Computed values

| Compound | Symmetry | Theory | Remark | ΔE_f [eV/atom] |
|---|---|---|---|---|
| magnesium hexafluorostannate (MgSnF₆) | R3̄ | RPA@r²SCAN | - | -3.11 |
| VMoPtNi intermetallic | Pmmm | MACE-MPA-0 (machine-learned potential) | - | -0.29 |
| vanadium aluminum carbide (V₅Al₂C₃) | R3̄m | HSE | - | -0.66 |
| iron gallium germanide (FeGa₆Ge₂) | P6̄2m | MACE-MPA-0 (machine-learned potential) | - | 0.00 |
| MoRh₈ intermetallic | I4/mmm | SCAN | doubtful: it includes the strain energy of another functional's geometry | -0.14 |
| LiSeAsO | Cm | DFT-LDA | doubtful: it includes the strain energy of another functional's geometry | -1.04 |
| TiCu₃ intermetallic | Fm3̄m | r²SCAN | - | -0.06 |
| potassium thallium barium bromide (KTlBa₂Br₆) | R3 | BLYP | doubtful: it includes the strain energy of another functional's geometry | -2.13 |
| cadmium mercury zinc selenide (CdHgZn₃Se₅) | R3m | MACE-MPA-0 (machine-learned potential) | - | -0.58 |
| Ru₃Co intermetallic | Imm2 | HSE | - | 0.17 |
| Ba2PbWO6 | C2/m | GGA-PBEsol | - | -2.43 |
| ZrTaSiGe | Pmmm | DFT-LDA | doubtful: it includes the strain energy of another functional's geometry | -0.39 |
| PtNi₅ intermetallic | P6̄2m | WC | doubtful: it includes the strain energy of another functional's geometry | 0.00 |
| titanium tin oxide (TiSn₂O₆) | P3̄1m | GGA-PBEsol | - | -2.09 |
| CoAg₂Sn₄ intermetallic | C2/m | GGA-PBEsol | - | -0.07 |
| Mg3HgSe4 | Pmm2 | HSE | doubtful: it includes the strain energy of another functional's geometry | -1.14 |